* (001)-(2×1) surface of Ge, clean away from the reaction site, reaction GaCH3* → Ga* + CH3* (decomposition of an adsorbed fragment; the group's CH3 moves to a surface Ge atom that is two bonds from its site) bridging the two atoms of one dimer (Ge and Ge), cell cross-section 2.56 nm² parallel to the surface: r²SCAN+rVV10 (remark: the surface rearranged as it relaxed) ZPE correction to the activation barrier, measured from the start of the path -0.04 eV